DFT results

With rev-vdW-DF2, we obtain for CH<sub>2</sub>CNHCH* → CH<sub>2</sub>CNHC* + H* on Co(0001) a C–H distance in the transition state, breaking bond of 1.65 Å, an absolute value of the transition-state imaginary frequency, frozen slab of 767 1/cm, a net Bader charge of the adsorbate at the transition state of -0.86 e and a zero-point energy correction to the forward activation energy of -0.14 eV.
With rev-vdW-DF2, we obtain for the reaction (Cp)* → cyclo[CCHCHCHCH]* + H* on Si-terminated IrSi(011) (axes b < a < c) a C–H distance in the transition state, breaking bond of 1.54 Å, an absolute value of the transition-state imaginary frequency, frozen slab of 775 1/cm, a net Bader charge of the adsorbate at the transition state of -0.50 e and a zero-point energy correction to the forward activation energy of -0.14 eV.
With rev-vdW-DF2, we obtain for the reaction CH3NC(CH3)O* → CH3C(O)NCH2* + H* on Ni(111) a C–H distance in the transition state, breaking bond of 1.53 Å, an absolute value of the transition-state imaginary frequency, frozen slab of 988 1/cm, a net Bader charge of the adsorbate at the transition state of -0.59 e and a zero-point energy correction to the forward activation energy of -0.17 eV.
With rev-vdW-DF2, we obtain for dissociation of adsorbed cyclo[CCCH<sub>2</sub>CH<sub>2</sub>CCHCH<sub>2</sub>CH<sub>2</sub>] into cyclo[CCCH<sub>2</sub>CH<sub>2</sub>CHCCH<sub>2</sub>CH]* and H* on Ir(211) a C–H distance in the transition state, breaking bond of 1.57 Å, an absolute value of the transition-state imaginary frequency, frozen slab of 784 1/cm, a net Bader charge of the adsorbate at the transition state of -0.40 e and a zero-point energy correction to the forward activation energy of -0.15 eV.
Calculations on CH<sub>2</sub>CNCH<sub>2</sub>_ads → CH<sub>2</sub>CNCH_ads + H_ads on aluminum-terminated RuAl(100) with rev-vdW-DF2 (remark: the barrier may be too low, as DFT didn't follow the whole path) yield a C–H distance in the transition state, breaking bond of 1.73 Å, an absolute value of the transition-state imaginary frequency, frozen slab of 461 1/cm, a net Bader charge of the adsorbate at the transition state of -2.55 e and a zero-point energy correction to the forward activation energy of -0.23 eV.
With rev-vdW-DF2, we obtain for the step in which adsorbed CH<sub>3</sub> and adsorbed O react to give adsorbed CH<sub>2</sub> and adsorbed OH on Pt(111) a C–H distance in the transition state, breaking bond of 1.36 Å, a H-O separation at the saddle point for the nascent bond of 1.22 Å, an absolute value of the transition-state imaginary frequency, frozen slab of 1330 1/cm, a net Bader charge of the adsorbate at the transition state of -0.51 e and a zero-point energy correction to the forward activation energy of -0.16 eV.
Calculations on CH<sub>3</sub>CHO* → CH<sub>3</sub>CO* + H* on Cu(111) with rev-vdW-DF2 yield a C–H distance in the transition state, breaking bond of 1.55 Å, an absolute value of the transition-state imaginary frequency, frozen slab of 891 1/cm, a net Bader charge of the adsorbate at the transition state of -0.34 e and a zero-point energy correction to the forward activation energy of -0.17 eV.
With rev-vdW-DF2, we obtain for the step in which adsorbed CH<sub>2</sub>CHCCH and adsorbed O react to give adsorbed CHCHCCH and adsorbed OH on Mo(110) a C–H distance in the transition state, breaking bond of 1.55 Å, a H-O separation at the saddle point for the nascent bond of 1.21 Å, an absolute value of the transition-state imaginary frequency, frozen slab of 1371 1/cm, a net Bader charge of the adsorbate at the transition state of -2.42 e and a zero-point energy correction to the forward activation energy of -0.11 eV.
With rev-vdW-DF2, we obtain for the reaction Cu(acac)2* → Cu(CH3C(O)CHC(CH2)O)(acac)* + H* on Al-terminated θ-CuAl2(001) precovered with 5.5 CH3 per nm² (1.83 nm² cell, acac: acetylacetonate) (remark: the surface itself rearranges; the layer rearranges into a higher form than its reference, and a lower one may exist) a C–H distance in the transition state, breaking bond of 1.63 Å, an absolute value of the transition-state imaginary frequency, frozen slab of 981 1/cm, a net Bader charge of the adsorbate at the transition state of -3.05 e and a zero-point energy correction to the forward activation energy of -0.16 eV.
Calculations on the surface reaction Ir(CH<sub>2</sub>CHCH<sub>2</sub>)<sub>3</sub>_ads → Ir(CH<sub>2</sub>CHCH<sub>2</sub>)<sub>2</sub>(CH<sub>2</sub>CHCH)_ads + H_ads on IrAl(110), Al/Ir termination with rev-vdW-DF2 (remark: the barrier may be too low, as DFT didn't follow the whole path) yield a C–H distance in the transition state, breaking bond of 1.57 Å, an absolute value of the transition-state imaginary frequency, frozen slab of 600 1/cm, a net Bader charge of the adsorbate at the transition state of 0.21 e and a zero-point energy correction to the forward activation energy of -0.09 eV.
With rev-vdW-DF2, we obtain for the reaction CH3NC(CH3)NCH* + O* → CH3NC(CH3)NC* + OH* on Rh(111) a C–H distance in the transition state, breaking bond of 1.47 Å, a H-O separation at the saddle point for the nascent bond of 1.18 Å, an absolute value of the transition-state imaginary frequency, frozen slab of 1378 1/cm, a net Bader charge of the adsorbate at the transition state of -0.92 e and a zero-point energy correction to the forward activation energy of -0.17 eV.
Calculations on CH<sub>2</sub>CNHCH<sub>2</sub>* → CH<sub>2</sub>CNHCH* + H* on Ru(0001) with rev-vdW-DF2 yield a C–H distance in the transition state, breaking bond of 1.54 Å, an absolute value of the transition-state imaginary frequency, frozen slab of 821 1/cm, a net Bader charge of the adsorbate at the transition state of -0.60 e and a zero-point energy correction to the forward activation energy of -0.17 eV.
With rev-vdW-DF2, we obtain for the reaction cyclo[CCHCHCHCH]* → cyclo[CCCHCHCH]* + H* on Al-terminated Al3Ta(110) a C–H distance in the transition state, breaking bond of 1.69 Å, an absolute value of the transition-state imaginary frequency, frozen slab of 705 1/cm, a net Bader charge of the adsorbate at the transition state of -2.43 e and a zero-point energy correction to the forward activation energy of -0.19 eV.
With rev-vdW-DF2, we obtain for the reaction CH2N* → HCN* + H* on Al-terminated Al3Ti(110) a C–H distance in the transition state, breaking bond of 1.63 Å, an absolute value of the transition-state imaginary frequency, frozen slab of 749 1/cm, a net Bader charge of the adsorbate at the transition state of -2.57 e and a zero-point energy correction to the forward activation energy of -0.16 eV.
With rev-vdW-DF2, we obtain for the reaction (CH3)3CN* + O* → CH3C(CH2)(CH3)N* + OH* on W(110) a C–H distance in the transition state, breaking bond of 1.56 Å, a H-O separation at the saddle point for the nascent bond of 1.13 Å, an absolute value of the transition-state imaginary frequency, frozen slab of 807 1/cm, a net Bader charge of the adsorbate at the transition state of -2.01 e and a zero-point energy correction to the forward activation energy of -0.14 eV.
Calculations on the reaction cyclo[CH2CH2CH2CH2CH2CH2]* → cyclo[CH2CH2CH2CH2CH2CH]* + H* on Al-terminated γ-TiAl(110) with rev-vdW-DF2 yield a C–H distance in the transition state, breaking bond of 1.64 Å, an absolute value of the transition-state imaginary frequency, frozen slab of 1279 1/cm, a net Bader charge of the adsorbate at the transition state of -0.76 e and a zero-point energy correction to the forward activation energy of -0.20 eV.
Calculations on the reaction CpH* → (Cp)* + H* on Al/Ni-terminated NiAl(110) precovered with 6.4 Al(CH3) per nm² (0.94 nm² cell) with rev-vdW-DF2 (remark: the layer rearranges into a higher form than its reference, and a lower one may exist) yield a C–H distance in the transition state, breaking bond of 1.54 Å, an absolute value of the transition-state imaginary frequency, frozen slab of 647 1/cm, a net Bader charge of the adsorbate at the transition state of -0.58 e and a zero-point energy correction to the forward activation energy of -0.18 eV.
With rev-vdW-DF2, we obtain for the PtSi(011) surface reaction cyclo[CH<sub>2</sub>CHCHCHCH<sub>2</sub>CHCHCH]* → cyclo[CH<sub>2</sub>CHCHCHCHCHCHCH]* + H* (silicon termination, unit cell with b < a < c) a C–H distance in the transition state, breaking bond of 1.49 Å, an absolute value of the transition-state imaginary frequency, frozen slab of 1063 1/cm, a net Bader charge of the adsorbate at the transition state of -1.19 e and a zero-point energy correction to the forward activation energy of -0.17 eV.
With rev-vdW-DF2, we obtain for CH<sub>3</sub>C(CH<sub>3</sub>)NCCH<sub>2</sub>_ads → CH<sub>3</sub>C(CH<sub>2</sub>)NCCH<sub>2</sub>_ads + H_ads on silicon-terminated NiSi<sub>2</sub>(111) a C–H distance in the transition state, breaking bond of 1.60 Å, an absolute value of the transition-state imaginary frequency, frozen slab of 931 1/cm, a net Bader charge of the adsorbate at the transition state of -2.02 e and a zero-point energy correction to the forward activation energy of -0.16 eV.
Calculations on CH<sub>3</sub>C(CH<sub>2</sub>)CH<sub>2</sub>_ads → CH<sub>3</sub>C(CH)CH<sub>2</sub>_ads + H_ads on silicon-terminated Mo<sub>3</sub>Si(110) with rev-vdW-DF2 yield a C–H distance in the transition state, breaking bond of 1.46 Å, an absolute value of the transition-state imaginary frequency, frozen slab of 861 1/cm, a net Bader charge of the adsorbate at the transition state of -1.56 e and a zero-point energy correction to the forward activation energy of -0.18 eV.